rock-salt scandium mononitride (space group Fm-3m), (001) biaxial strain, ε_∥ = +2.25%, ε_⊥ = 0 by SevenNet-l3i5 (machine-learned potential) -> energy relative to the unstrained cell 15.98 meV/atom, mean in-plane stress, positive in tension 9.240 GPa
Hf2ZrCN2 (space group P-3m1) by DFT-LDA -> density of states within about 0.2 eV of the Fermi level 0.269 states/eV per atom
ε-TiH2 (space group I4/mmm) by PET-OMAD-S (machine-learned potential) -> lowest optical phonon at the zone centre (negative if imaginary) 1163 cm⁻¹
NbGe3 (space group I4/mmm) by WC -> volume 16.9 Å³/atom